A surface Cu atom (bonded to 9 Cu, and to N of the adsorbate; 0.2 Å above the adsorbate-free surface's top heavy atom) beside intact adsorbed imidazole on bare Cu(111) (coverage 1.14 per nm²) was studied in r2SCAN+rVV10, where its shortest Cu–Cu bond length equals 2.55 Å, its largest bond length d(Cu–Cu) equals 2.60 Å and its d(Cu–N_ads) equals 2.01 Å.